[optB86b-vdW] trigonal BaPtBiO₆ (No. 149), neutral Ptᵢ center, vs. pure elements, 27 atoms/cell (remark: doubtful: it includes the strain energy of another functional's geometry): E_form = -1.07 eV
[r2SCAN] hexagonal Mg₁₄CuAl (No. 187), neutral Al_Mg center (next to 1 Al, 1 Cu and 10 Mg), vs. pure elements, 48 atoms/cell: E_form = 0.14 eV
[vdW-DF-cx] Li5CuO4 (C2/m), neutral Li-on-Cu antisite, 40-atom cell, from the pure elements (remark: doubtful: it includes the strain energy of another functional's geometry): E_form = 0.97 eV
[HSE06] monoclinic Y₂Sc₃InN₆ (No. 10), neutral Sc_Y center, vs. pure elements, 24 atoms/cell (remark: doubtful: it includes the strain energy of another functional's geometry): E_form = -0.52 eV
[PET-OMAD-S (machine-learned potential)] orthorhombic SnGeSi₆ (No. 38), neutral V_Ge center, vs. pure elements, 64 atoms/cell: E_form = 2.79 eV
[AM05] rhombohedral Pd₄Ag (No. 166), neutral V_Ag center, Pd-rich limit, 35-atom supercell (remark: doubtful: it includes the strain energy of another functional's geometry): E_form = 1.49 eV
[BEEF-vdW] Mo2AsS2 (P-1), neutral As vacancy, 30-atom cell, from the pure elements (remark: doubtful: it includes the strain energy of another functional's geometry): E_form = 1.64 eV
[HSE06] monoclinic SnGe₅Se₃Te₃ (No. 8), neutral Snᵢ center, vs. pure elements, 36 atoms/cell (remark: doubtful: it includes the strain energy of another functional's geometry): E_form = 2.02 eV
[r2SCAN] ScZr2InN (P4/mmm), neutral In vacancy, 30-atom cell, from the pure elements: E_form = 3.36 eV
[PET-OMat-S (machine-learned potential)] tetragonal Ca₂Pt₃AgGe₄ (No. 115), neutral V_Pt center (5-fold site), vs. pure elements, 30 atoms/cell: E_form = 1.83 eV
[r²SCAN+SOC] monoclinic Sc₆Pd₅In (No. 12), neutral V_Sc center (next to 1 In, 7 Pd and 6 Sc), vs. pure elements, 24 atoms/cell (remark: doubtful: it includes the strain energy of another functional's geometry): E_form = 1.61 eV
[HSE06] triclinic SiGe (No. 1), neutral V_Ge center (site 3 of 7), Si-rich limit, 28-atom supercell (remark: doubtful: it includes the strain energy of another functional's geometry): E_form = 4.08 eV
[PBEsol] C15 YbNi₂, neutral V_Yb center, Ni-rich limit, 24-atom supercell: E_form = 0.97 eV
[LDA] V2ZnN (R-3m), neutral Zn vacancy, 28-atom cell, from the pure elements (remark: doubtful: it includes the strain energy of another functional's geometry): E_form = 2.22 eV
[LDA] rhombohedral TaSe₂H (No. 160), neutral V_Ta center, vs. pure elements, 28 atoms/cell (remark: doubtful: it includes the strain energy of another functional's geometry): E_form = 7.78 eV
[HSE06] orthorhombic Sc₅Sb₄Bi (No. 71), neutral V_Sc center (site 2 of 3), vs. pure elements, 30 atoms/cell (remark: doubtful: it includes the strain energy of another functional's geometry): E_form = 4.28 eV